Calculated properties

Within HSE06-D3(BJ)//r²SCAN+rVV10 with a ωB97M-V cluster correction, the etch step (*Ge)(*GeH)2GeBr + H2O(g) → (*Ge)(*GeH)GeBr(OH) + *GeH2 (H2O breaking the Ge-Ge chain bond) on Ge(110) surface with each topmost Ge atom bonded to one H atom (1.36 nm² cell) (remark: not checked against measurements) is found to have an initial-state adsorption energy Ead (negative for binding) of -0.21 eV and a reaction energy ΔEr (product relative to isolated reactants) of 1.28 eV.

Within r²SCAN+rVV10//rev-vdW-DF2, cod* + O* -> cyclo[CCH2CH2CHCHCH2CH2CH]* + OH* on iridium (100) (cod: 1,5-cyclooctadiene) (remark: the same calculation in rev-vdW-DF2 missed its lab check) is found to have an Ea relative to separately adsorbed reactants of 0.76 eV.

Within HSE06 (relaxed in HSE06), an O vacancy in amorphous In-Ga-Sn-Zn oxide (In:Ga:Sn:Zn = 2:1:1:2) (remark: a learned potential made the glass; probably too shallow; leaves out levels buried in the valence band; some of its traps are shallow in r2SCAN, and may ionise in a larger cell) is found to have a σ_sites of the occupied KS defect level, charge 0 of 0.25 eV.

Within LAK on r²SCAN geometries, an O atom (bonded to 2 In and 1 Ga at 2.02 to 2.18 Å) in amorphous phase of In-Ga-Zn-O with 10:1:1 cation stoichiometry (defect-free, quenched sample 6) (remark: such values missed their lab check; a learned potential made the glass) is found to have a ¹⁷O quadrupolar coupling constant C_Q of 4.40 MHz.

An O atom (bonded to C, and to Zn of the surface) of intact adsorbed HCOOH on fluorinated wurtzite ZnO(10-10) (F coverage 11.9 nm⁻²) (coverage 0.75 per nm²) was studied in r²SCAN ΔSCF on r²SCAN+rVV10 geometries (remark: not checked against measurements; the surface is metastable, as it has a lower form; at best metastable, as a reacted form is lower), where its O 1s binding energy shift relative to O bonded to C in gas-phase HCOOH equals 0.32 eV, its O 1s CLS in the initial-state approximation, relative to O bonded to C in isolated HCOOH molecules equals 2.06 eV and its O 1s core-level shift minus its initial-state part, relative to O bonded to C in gas-phase HCOOH equals -1.74 eV.

Within r²SCAN, Mg on Si's site next to P on C's site in 4H-SiC (space group P63mc) (on the quasi-cubic site of C and the quasi-cubic site of Si, net spin 1 μB at charge 0 and 0 μB at charge -1) (remark: such energies were too low in their lab check) is found to have a vertical emission energy for recombination of a conduction band electron with the defect in charge state 0 of 1.70 eV, a vertical optical transition energy for electron ionization at q = -1 of 2.23 eV, a photon energy of vertical emission on hole capture at charge -1, if radiative of 0.38 eV and a vertical hole photoionization energy of the defect in charge state 0 of 0.91 eV.

An In atom (bonded to 5 O at 2.05 to 2.23 Å) in amorphous phase of In-Ga-Zn-O with 4:1:1 cation stoichiometry (defect-free, quenched sample 7) was studied in r²SCAN with semicore states (remark: such values missed their lab check, which had only other elements; a learned potential made the glass), where its QCC C_Q for In-115 equals 325 MHz.

Within HSE06-D3(BJ)//r²SCAN+rVV10, the reaction O-SiH2(NHtBu)* + iPrOH → O-SiH2(OiPr)* + tBuNH2 (co-reactant's ligand exchange; following O-H* + SiH2(NHtBu)2 → O-SiH2(NHtBu)* + tBuNH2; the grafted Si is bonded to one O of the surface) on SiO2(101) (α-cristobalite, 4.9 single silanols/nm²) (1.63 nm² cell) (remark: r2SCAN+rVV10 missed its lab check on barriers; a higher saddle may lie on the way) is found to have an activation energy from the adsorbed state of 0.82 eV and a TS energy relative to isolated reactants of -0.07 eV.

A Zn atom (bonded to 4 O; 3.90 Å from the defect) at interstitial H (charge -1; as H on metal; nearest metals Zn at 1.6 Å, Ga at 2.6 Å, Zn at 2.7 Å, Zn at 3.0 Å and Ga at 3.0 Å) in amorphous Ga-Zn-O with Ga:Zn = 1:5 was studied in LAK on r²SCAN geometries (remark: such values missed their lab check; a learned potential made the glass; usually not the lowest form at this charge; includes a lasting rearrangement of the glass), where its C_Q(⁶⁷Zn) equals 14.1 MHz.

Nb migration by the interstitial mechanism in TaB2 (space group P6/mmm) was studied in optB86b-vdW on r²SCAN geometries (remark: not checked against measurements), where its in-plane migration barrier, (001) plane equals 1.18 eV, its upper bound on the migration barrier for three-dimensional diffusion equals 2.27 eV, its highest saddle-point energy along the Nb diffusion path relative to bulk Nb equals 11.97 eV, its energy of the true interstitial relative to the lowest-energy configuration, in which it occupies a host site equals 0.10 eV and its activation energy for migration as a true interstitial, with no stop on a host atom's site equals 2.17 eV.

the gas-phase dissociative ionization e⁻ + LaH(OEt)2 → La(OEt)2⁺ + H + 2 e⁻ was studied in ωB97M-V//ωB97X-D3(BJ) (remark: not checked against measurements), where its Eth (thermochemical, 0 K) equals 7.56 eV.

The band of the antisymmetric deformation of CH3 bonded to three Ru (2 modes per cell) at the reacting site after the step GaMe3 → GaMe2* + Me* on clean Ru(0001) (1.0 nm² cell) was studied in r²SCAN+rVV10 (remark: such values missed their lab check in r2SCAN+rVV10; the product may have lower forms), where its ν̃_harm of the band's lowest-wavenumber component equals 1310 1/cm and its harmonic wavenumber of the highest mode in the band equals 1323 1/cm.

Within r²SCAN, InSb (F-43m) with Be on 3.12% of the In sites (4.5×10²⁰ cm⁻³) (periodic array of neutral dopants, at the undoped r2SCAN+rVV10 lattice) (remark: not checked against measurements) is found to have a mean lattice strain Δa/a on cell relaxation of -0.470 %, a doping-induced linear strain coefficient β (ε = βN) of -10.42 Å³ and a computed bandgap shift caused solely by the dopants' lattice strain of 0.086 eV.

Within HISS, Sr on La's site in hexagonal La2O3 (space group P-3m1) (net spin 1 μB at charge 0 and 0 μB at charge -1) (remark: the same atoms are lower as another defect; such values missed their lab check) is found to have a ΔE_rel at q = 0, initial geometry q = -1 of 1.10 eV, a Huang–Rhys factor on the q = 0 potential energy surface, starting from the q = -1 structure of 40, an effective phonon frequency ħΩ for charge state 0 in the 0/-1 configuration coordinate diagram of 22 meV, a ΔE_rel at q = -1, initial geometry q = 0 of 1.16 eV, a Huang–Rhys factor on the q = -1 potential energy surface, starting from the q = 0 structure of 41 and an effective phonon frequency ħΩ for charge state -1 in the 0/-1 configuration coordinate diagram of 23 meV.

Within harmonic transition-state theory on r²SCAN+rVV10//rev-vdW-DF2, the reaction Hf(N(CH3)2)3(NH3)* → Hf(N(CH3)2)2(NH3)* + N(CH3)2* on Hf/N-terminated HfN(100) (remark: the same calculation in rev-vdW-DF2 missed its lab check on barriers) is found to have a log10 of the forward rate coefficient in s⁻¹ at 200 °C of 8.6, a log10 of the forward rate coefficient in s⁻¹ at 300 °C of 9.6, a log10 of the forward rate coefficient in s⁻¹ at 400 °C of 10.2 and a log10 of the backward rate constant in site⁻¹ s⁻¹ at 300 °C and unit coverages of 2.7.

An O atom (neighbours Zn at 1.93 Å (which has 4 O), In at 2.10 Å (5 O), In at 2.16 Å (5 O); 2.26 Å from the defect) at an O vacancy holding one H (charge +1; as H on metal; the missing O was bonded to 2 In and 1 Ga; nearest metals Ga at 1.9 Å, In at 1.9 Å, In at 2.5 Å, Ga at 2.9 Å and Zn at 3.0 Å) in amorphous phase of In-Ga-Zn-O with 2:3:1 cation stoichiometry was studied in r²SCAN (remark: such values missed their lab check; a learned potential made the glass), where its ¹⁷O quadrupolar coupling constant C_Q equals 3.12 MHz and its quadrupolar asymmetry parameter ηQ equals 0.68.

Mn_i in zinc-blende ZnS was studied in r²SCAN with HSE06 band edges (remark: a lower state may be missing; such peaks were too low in GaN), where its PL peak position for radiative hole capture by the +1 charge state equals 1.16 eV.

Within r²SCAN+rVV10, a Ga atom (in C4H10Ga; bonded to 2 C, and to 2 O of the surface) of the adsorbed product of the step O-H* + GaEt3 → O-GaEt2* + C2H6 on hydroxylated (-111) surface of monoclinic HfO2 with 2.3 terminal and 2.3 bridging OH groups per nm² (coverage 0.76 per nm²) (remark: the product may have lower forms) is found to have a smallest bonded Ga–C distance of 1.97 angstrom, a longest Ga–C bond length of 1.99 angstrom, a length of the shortest bond from gallium to surface oxygen of 1.91 angstrom, a longest Ga–O bond length to the surface of 1.97 angstrom and a height above the topmost non-hydrogen atom of the adsorbate-free surface of 0.9 angstrom.

a shorted capacitor of polar (Pca21) Hf0.5Zr0.5O2 (001) between Ti-ended TiN(111) electrodes (8 cation planes thick, ordered alloy, rock-salt TiN strained to fit the film, abrupt single-domain model, polarization counted from cubic fluorite, with 1/2 O removed and 1/2 N added for each outermost cation at its top interface, polarized away from the top interface, at the interface that the polarization points away from) was studied in r²SCAN+rVV10 (remark: not checked against measurements; the film became distorted at an interface), where its maximum O–cation rumpling at the film's termination (positive for O outward) equals 1.69 angstrom.

A Zn atom (bonded to 5 O; to 4 O without the defect; 2.87 Å from the defect) at an O vacancy with one H 3.8 Å away (charge -1; as H on metal; the missing O was bonded to 1 Ga and 2 Zn; the metals nearest to the vacant site are In at 1.6 Å, In at 1.8 Å, Zn at 1.9 Å, Zn at 3.5 Å and In at 3.6 Å) in amorphous In-Ga-Zn oxide (In:Ga:Zn = 5:1:3) was studied in LAK on r²SCAN geometries (remark: such values missed their lab check; a learned potential made the glass; it may ionize in a larger cell; metals trap two of the electrons, and in HSE06 such forms are almost never as stable as charge +1), where its C_Q(⁶⁷Zn) equals 17.8 MHz.

Within r²SCAN, an O atom (bonded to 2 Ga and 1 Zn; 3.94 Å from the defect) at an O vacancy holding one H (charge -1; as H on metal; the missing O was bonded to 1 Ga and 3 Zn; nearest metals Ga at 1.8 Å, Zn at 1.9 Å, Zn at 2.5 Å, Zn at 2.9 Å and Zn at 3.3 Å) in amorphous phase of In-Ga-Zn-O with 2:1:3 cation stoichiometry (remark: such values missed their lab check; a learned potential made the glass; it may ionize in a larger cell; metals trap two of the electrons, and in HSE06 such forms are almost never as stable as charge +1) is found to have a ¹⁷O quadrupolar coupling constant C_Q of 4.66 MHz and a quadrupolar asymmetry parameter ηQ of 0.55.

wurtzite GaN with 8.33% Zn and 8.33% Si on the cation sublattice ((0001) film at -2% biaxial strain, one quasi-random Ga40Zn4Si4N48 cell, lowest unconstrained path found for polarization reversal in 48 formula units) was studied in LDA (remark: not checked against measurements), where its barrier height for polarization switching equals 119.4 meV per formula unit.

Within r²SCAN, Zr_W in a-W64B20N16 (mean over sites) (remark: a learned potential made the glass) is found to have a QB(Zr) of 1.57 e, a Bader volume of Zr of 12.0 Å³, a magnetic moment of Zr of 0 μB and a minimum interatomic distance to Zr of 2.16 angstrom.

Within HSE, Au on Si's site next to interstitial Li in diamond cubic Si (space group Fd-3m) (charge +1, spin 3/2, about C3v symmetry, nucleus: Au with 4 Si at 2.42 to 2.47 Å and 1 Li at 2.47 Å, part of the defect and with the most spin) (remark: transition-metal guests' couplings missed their lab check; the ground state is unsure; the orbital term is left out, and may be large) is found to have a ¹⁹⁷Au isotropic hyperfine coupling constant of -28.8 MHz and a b(¹⁹⁷Au) (A∥ = A_iso + 2b) of 0.52 MHz.

CH3F adsorbed on Si/Ti-terminated C54-TiSi2(131) (axes a < b < c) was studied in rev-vdW-DF2 (remark: this method missed its lab check), where its adsorption energy E_ads (negative = bound) equals -0.80 eV and its formation energy relative to CH4(g), HF(g) and H2(g) equals 0.31 eV.

Within G0W0@ωB97X-D3(BJ)//ωB97X-D3(BJ), gaseous Ni(CO)3(PF3) (name: tricarbonyl(trifluorophosphine)nickel) (remark: not checked against measurements) is found to have a BE of occupied level 1 (levels counted from the highest, degeneracies grouped) of 8.7 eV, a BE of occupied level 2 (levels counted from the highest, degeneracies grouped) of 8.8 eV, a BE of occupied level 3 (levels counted from the highest, degeneracies grouped) of 9.7 eV, a BE of occupied level 4 (levels counted from the highest, degeneracies grouped) of 13.1 eV, a BE of occupied level 5 (levels counted from the highest, degeneracies grouped) of 15.7 eV and a BE of occupied level 6 (levels counted from the highest, degeneracies grouped) of 16.4 eV.

An O atom (neighbours Ga at 1.90 Å (which has 5 O), Zn at 1.93 Å (4 O), Zn at 1.97 Å (5 O), In at 2.64 Å (5 O); 2.66 Å from the defect) at an O vacancy (charge +2; the missing O was bonded to 2 In, 1 Ga and 1 Zn; nearest metals In at 2.4 Å, In at 2.5 Å, Ga at 2.6 Å, Zn at 2.9 Å and Zn at 3.0 Å) in amorphous In-Ga-Zn oxide (In:Ga:Zn = 3:2:1) (1 eV broadening, energy scale calibrated to ZnO's measured peak) was studied in r²SCAN with a full core hole (remark: such values missed their lab check; a learned potential made the glass), where its X-ray absorption onset E_onset at the O K edge (0.25 Mb criterion) equals 532.04 eV, its intensity-weighted mean energy of the O K-edge absorption (528–548 eV) equals 538.69 eV, its position of the 1st of 3 absorption peaks at the O K edge equals 534.7 eV, its absorption peak position E_peak at the O K edge (peak 2 of 3) equals 538.3 eV and its energy of the 3rd of 3 absorption maxima at the oxygen K edge equals 540.4 eV.

Within r²SCAN-D4//ωB97X-D3(BJ), the gas-phase ligand-exchange reaction SiHCl(CH2CH3)2 + Zn(C2H5)2 → SiH(CH2CH3)3 + Zn(C2H5)Cl (remark: not checked against measurements) is found to have a H(products) − H(reactants) at 298 K of -58.3 kJ mol⁻¹.

Sb solute in Re (space group P63/mmc) was studied in optB86b-vdW on r²SCAN geometries (remark: the same calculation in r2SCAN missed its lab check on differences between solutes), where its activation energy for vacancy-mediated diffusion at equilibrium, referenced to the most stable site equals 4.73 eV.

the fourth transition state in the aqueous cleavage of the Si-N bond of Si(NH2)2-NH in the ring Si(NH2)2NH(SiH2NH)3 (a cluster model of silicon nitride) by acid hydrolysis with H3O⁺ (3 further explicit waters, etchant at 1 mol/L, associative path; at this point: Si-N breaks) was studied in B3LYP-D4/C-PCM, where its Si–N(leaving group) distance equals 2.477 angstrom and its imaginary-mode frequency νi (magnitude) equals 130 1/cm.

Within ωB97M-V with measured sublimation enthalpies and rev-vdW-DF2's formation energy of the solid, NbSi2(s) formation via Nb(CH3)3Cl2(g) + 9/4 SiH3CH3(g) → NbSi2(s) + 1/4 SiCl2(g) + 21/4 CH4(g) + 3/2 HCl(g) (remark: this method missed its lab check) is found to have a 298 K reaction enthalpy of -4.36 eV.

ABC-type thermal ALD of Rh on Rh(211) (A = Rh(acac)3, B = O2, C = H2) (doses: 10 Pa for 2 s then 100 Pa for 10 s then 100 Pa for 10 s, with 5 s purges, acac: acetylacetonate) was studied in a mean-field microkinetic model on optB88-vdW//rev-vdW-DF2 (worse than guessing on published processes) (remark: this model missed its lab check; every site acts as a step edge in the model; the model has no sink for the precursor's carbon, so any that stays limits growth; no sign that the precursor is stable; saturation is unsure, as dense layers rebuild the surface), where its top of the ALD temperature window over a 50 to 400 °C sweep equals 400 °C.